First-principles data

tetragonal Pd$_{5}$InSe (P4/mmm, #123), structure optimized with r2SCAN
functional: r²SCAN + SOC
mean Fermi velocity: 4.35 ×10⁵ m/s

orthorhombic LuCoC$_{2}$ (Amm2, #38), r2SCAN-relaxed structure, a < b < c
functional: HSE06
mean Fermi velocity: 3.52 ×10⁵ m/s

L12 Al$_{3}$Li, structure optimized with r2SCAN
functional: HSE06
mean Fermi velocity: 14.1 ×10⁵ m/s

YPtP (P-6m2), r2SCAN structure
functional: LAK
mean Fermi velocity: 6.41 ×10⁵ m/s

orthorhombic K$_{3}$Au$_{5}$Pb (Imma, #74), r2SCAN-relaxed structure, a < c < b
functional: PBEsol
mean Fermi velocity: 5.84 ×10⁵ m/s

orthorhombic LiSrGe$_{2}$ (Pnma, #62), after r2SCAN structural relaxation, unit cell with b < a < c
functional: LAK
mean Fermi velocity: 6.52 ×10⁵ m/s

cubic Ca$_{3}$Ir$_{4}$Si$_{4}$ (I$\bar{4}$3m, #217), structure optimized with r2SCAN
functional: PBEsol
mean Fermi velocity: 3.08 ×10⁵ m/s

tetragonal PdPb$_{2}$ (I4/mcm, #140), structure optimized with r2SCAN
functional: r²SCAN + SOC
mean Fermi velocity: 6.79 ×10⁵ m/s

rock salt columbium carbide (Fm$\bar{3}$m, #225), structure optimized with r2SCAN
functional: LAK
mean Fermi velocity: 8.73 ×10⁵ m/s

Lu2Mo2C3 (C2/m), r2SCAN structure, axes b < c < a
functional: r²SCAN
mean Fermi velocity: 4.16 ×10⁵ m/s

hexagonal calcium digermanide (P6$_{3}$mc, #186), structure optimized with r2SCAN
functional: HSE06
mean Fermi velocity: 5.82 ×10⁵ m/s

orthorhombic Pd$_{2}$Zn (Pnma, #62), after r2SCAN structural relaxation, unit cell with b < a < c
functional: HSE06
mean Fermi velocity: 9.32 ×10⁵ m/s

cubic La$_{3}$Pt$_{3}$Bi$_{4}$ (I$\bar{4}$3d, #220), structure optimized with r2SCAN
functional: PBEsol
remark: without dispersion, so weakly bound layers or chains may lie too far apart
mean Fermi velocity: 1.98 ×10⁵ m/s

tetragonal LaNiSi (I4$_{1}$md, #109), structure optimized with r2SCAN
functional: r²SCAN
mean Fermi velocity: 3.12 ×10⁵ m/s

cubic Li$_{2}$PdIn (F$\bar{4}$3m, #216), structure optimized with r2SCAN
functional: r²SCAN
mean Fermi velocity: 9.94 ×10⁵ m/s

Mg2Hg (Pnma), r2SCAN structure, axes b < a < c
functional: r²SCAN
mean Fermi velocity: 10.5 ×10⁵ m/s

orthorhombic YCoC$_{2}$ (Amm2, #38), r2SCAN-relaxed structure, a < b < c
functional: r²SCAN
mean Fermi velocity: 2.67 ×10⁵ m/s

orthorhombic SrAu$_{3}$In$_{3}$ (Pmmn, #59), r2SCAN-relaxed structure, a < b < c
functional: HSE06
mean Fermi velocity: 9.38 ×10⁵ m/s

C15 LaNi$_{2}$ (Fd$\bar{3}$m, #227), structure optimized with r2SCAN
functional: r²SCAN
mean Fermi velocity: 4.34 ×10⁵ m/s

orthorhombic TiIrSi (Pnma, #62), after r2SCAN structural relaxation, unit cell with b < a < c
functional: HSE06
mean Fermi velocity: 2.79 ×10⁵ m/s

tetragonal LaRu$_{2}$As$_{2}$ (I4/mmm, #139), structure optimized with r2SCAN
functional: r²SCAN
mean Fermi velocity: 5.37 ×10⁵ m/s

orthorhombic TaNiTe$_{2}$ (Pmna, #53), DFT structure at the r2SCAN level, a axis longest and c shortest
functional: LAK
remark: without dispersion, so weakly bound layers or chains may lie too far apart
mean Fermi velocity: 3.23 ×10⁵ m/s

hexagonal Re$_{3}$N (P$\bar{6}$m2, #187), structure optimized with r2SCAN
functional: r²SCAN + SOC
mean Fermi velocity: 6.48 ×10⁵ m/s

alpha-Zr (P63/mmc), r2SCAN structure
functional: PBEsol
mean Fermi velocity: 4.38 ×10⁵ m/s